GaAg6Au5 [Immm, #71] by HSE06 => DOS near E_F (about ±0.4 eV) 0.227 states/eV per atom
Zn3AgAu12 [P4/mmm, #123], neutral interstitial Au (Au_{i}), 32-site supercell by r2SCAN (remark: doubtful) => DOS near E_F (about ±0.4 eV) 0.255 states/eV per atom
D019 GaFe3 [P63/mmc, #194], substitutional As impurity at the Ga site (As_{Ga}), substitution level 1/6 by PBEsol => DOS near E_F (about ±0.4 eV) 0.791 states/eV per atom, near-E_F spin polarization -6.81 %, total magnetic moment per cell 38.08 Bohr magnetons, largest local spin magnetic moment μ_spin 2.190 Bohr magnetons
Pd2Ta5 [I4/mmm, #139], substitutional Sn impurity at the Ta site (Sn_{Ta}) (next to 5 Pd and 9 Ta), substitution level 1/25 by optPBE-vdW => DOS near E_F (about ±0.4 eV) 0.876 states/eV per atom
Sn2Pd3S2 [I213, #199] by PBEsol => DOS near E_F (about ±0.4 eV) 0.372 states/eV per atom
La6RhZn2 [P-62m], neutral Rh-on-Zn antisite, 27-atom cell by r2SCAN => DOS near E_F (about ±0.4 eV) 1.147 states/eV per atom
AuLa2Sb4 [P-4m2, #115], substitutional Sn impurity at the Sb site (Sn_{Sb}) (site 2 of 3), doped with 25% tin by revTPSS => DOS near E_F (about ±0.4 eV) 0.527 states/eV per atom
NiRuCa2Ge2 [P-4m2, #115] by vdW-DF2 => DOS near E_F (about ±0.4 eV) 0.654 states/eV per atom
VTi2Si3 [Amm2, #38], neutral vacant Si site (Va_{Si}) (site 2 of 3), 36-site supercell by HSE06 => DOS near E_F (about ±0.4 eV) 0.448 states/eV per atom
BaIrPtO6 [P312], neutral Ba interstitial, 27-atom cell by PBEsol (remark: doubtful: the moment doesn't fit the electron count, so bands are partly filled on this k-mesh) => DOS near E_F (about ±0.4 eV) 0.549 states/eV per atom, near-E_F spin polarization -9.54 %, total magnetic moment per cell 3.568 Bohr magnetons, largest local spin magnetic moment μ_spin 0.478 Bohr magnetons
Cu4Pt3 [R3, #146], substitutional Zn impurity at the Pt site (Zn_{Pt}), doped with 16.7% zinc by r2SCAN+SOC => DOS near E_F (about ±0.4 eV) 0.414 states/eV per atom
YLa6S8 [I4/mmm, #139], neutral interstitial Y (Y_{i}), 30-site supercell by PBEsol => DOS near E_F (about ±0.4 eV) 0.493 states/eV per atom
Nb3Ti5C2N6 [Pm, #6] by r2SCAN => DOS near E_F (about ±0.4 eV) 0.385 states/eV per atom
Pt2B [P63/mmc, #194] by WC => DOS near E_F (about ±0.4 eV) 0.510 states/eV per atom
GaAuTi4C2 [P-6m2, #187], neutral vacant C site (Va_{C}), 32-site supercell by r2SCAN (remark: doubtful: the average over energy may be far from the value at the Fermi level itself, and can even change the other way) => DOS near E_F (about ±0.4 eV) 0.603 states/eV per atom
In4SbSe3 [I4/mmm, #139], neutral antisite Sb on the Se sublattice (Sb_{Se}) (site 2 of 2), 32-site supercell by PBEsol => DOS near E_F (about ±0.4 eV) 0.311 states/eV per atom
Sc2SbSe [P-6m2, #187] by r2SCAN => DOS near E_F (about ±0.4 eV) 0.477 states/eV per atom
Pt3PdGe2 [Pmc21, #26], neutral vacant Pt site (Va_{Pt}) (site 3 of 3), 24-site supercell by LDA => DOS near E_F (about ±0.4 eV) 0.234 states/eV per atom
In3La5 [I4/mcm, #140] by SOGGA => DOS near E_F (about ±0.4 eV) 1.251 states/eV per atom
Sc8As4S3 [C2/m, #12], neutral vacant Sc site (Va_{Sc}) (next to 2 As and 3 S), 30-site supercell by PBEsol => DOS near E_F (about ±0.4 eV) 0.397 states/eV per atom
Co2TaP2 [P-3m1, #164], substitutional As impurity at the P site (As_{P}), substitution level 1/12 by HSE06 => DOS near E_F (about ±0.4 eV) 0.354 states/eV per atom
W3TaSe8 [Imm2, #44] by GFN1-xTB (tight binding) => DOS near E_F (about ±0.4 eV) 0.353 states/eV per atom
VTi3N2 [Imma, #74] by r2SCAN => DOS near E_F (about ±0.4 eV) 0.565 states/eV per atom, Ti2N–V2N mixing energy (P42/mnm endmembers as reference) 1.345 meV atom⁻¹
CuNb3 [P4/nmm, #129], neutral vacant Cu site (Va_{Cu}), 32-site supercell by HSE06 => DOS near E_F (about ±0.4 eV) 0.726 states/eV per atom
Ti4AlCN2 [P63/mmc], Pb substituting for Al, 25% Pb by M06-SX => DOS near E_F (about ±0.4 eV) 0.248 states/eV per atom
tetrataenite (FeNi) by HSE06 (remark: doubtful: it relaxed to a cell whose proportions differ from the given one's by over 8%) => DOS near E_F (about ±0.4 eV) 0.296 states/eV per atom, near-E_F spin polarization -26.98 %, largest local spin magnetic moment μ_spin 3.431 Bohr magnetons; vs experiment: Fe0.5Ni0.5 (alloy, Fm-3m): ordered moment = 2.54 μB (single crystal, for Fe, 300 K, disordered, neutron scattering)
Mg3AgCu2 [P4/mmm], neutral Cu vacancy, 24-atom cell by optB88-vdW => DOS near E_F (about ±0.4 eV) 0.326 states/eV per atom
Nb5Te4 [I4/m, #87] by HSE06 => DOS near E_F (about ±0.4 eV) 0.476 states/eV per atom
GaNi14Cr [P4/mmm, #123], neutral vacant Ni site (Va_{Ni}) (site 1 of 5), 32-site supercell by PBEsol => DOS near E_F (about ±0.4 eV) 1.381 states/eV per atom, near-E_F spin polarization -30.60 %, total magnetic moment per cell 10.38 Bohr magnetons, largest local spin magnetic moment μ_spin 0.761 Bohr magnetons
Cu2MgO3 [Pmmn, #59], substitutional Sb impurity at the Mg site (Sb_{Mg}), substitution level 1/8 by HSE06 (remark: doubtful: the cells may differ in a second way, such as a distortion that only some of them made, so their differences needn't come from the stated change) => DOS near E_F (about ±0.4 eV) 0.261 states/eV per atom
NbTaHf2O8 [Cmm2, #35] by r2SCAN => DOS near E_F (about ±0.4 eV) 0.556 states/eV per atom
Sc3Si5 [P1], neutral H interstitial, 32-atom cell by r2SCAN => DOS near E_F (about ±0.4 eV) 0.272 states/eV per atom